Compound & Space group & Case & Method & Remark & Substitution energy [eV] \\
\hline
InPd$_2$Ti$_2$Sb & Fdd2, no. 43 & In-site Sn (Sn$_\text{In}$), 1 in 4 & DFT-PBEsol & - & -0.3 \\
Cd$_6$SeTe$_5$ & P1, no. 1 & Se-site I (I$_\text{Se}$), 1 in 4 & vdW-DF & doubtful: it includes the strain energy of another functional's geometry & 0.5 \\
Pt$_2$Sc$_3$Mg & Pmc2$_1$, no. 26 & Sc-site Ti (Ti$_\text{Sc}$) (site 1 of 3), 1 in 12 & DFT-PBEsol & - & 0.8 \\
Hf4AuGeN2 & P-6m2 & Ga substituting for Au, 1 in 4 & DFT-HSE06 & doubtful: it includes the strain energy of another functional's geometry & 0.0 \\
CrMoNb$_6$ & I4/mmm, no. 139 & Cr-site Mn (Mn$_\text{Cr}$), 1 in 4 & DFT-PBEsol & - & -0.4 \\
BiLuSr$_2$O$_6$ & R$\bar{3}$, no. 148 & Bi-site Sn (Sn$_\text{Bi}$), 1 in 4 & N12 & - & -0.7 \\
MnRbO$_4$ & Pnma, no. 62 & Mn-site Re (Re$_\text{Mn}$), 1 in 4 & DFT-PBEsol & - & -1.9 \\
CdHg2ZnS4 & P3m1 & Sb substituting for Cd, 1 in 4 & r2SCAN+rVV10 & - & 3.1 \\
V & Im-3m & Pb substituting for V, 1 in 54 & DFT-PBEsol & doubtful & 0.6 \\
AgBC$_4$N$_4$ & P$\bar{4}$3m, no. 215 & B-site Au (Au$_\text{B}$), 1 in 4 & r2SCAN+D3(BJ)-ATM & doubtful: it includes the strain energy of another functional's geometry & 3.3 \\
1T-PtSe$_2$ & P$\bar{3}$m1, no. 164 & Pt-site Lu (Lu$_\text{Pt}$), 1 in 9 & OFR2 & doubtful: it includes the strain energy of another functional's geometry & -2.3 \\
tetragonal PbTiO3 & P4mm & Cd substituting for Ti, 1 in 8 & AM05 & doubtful: it includes the strain energy of another functional's geometry & 8.6 \\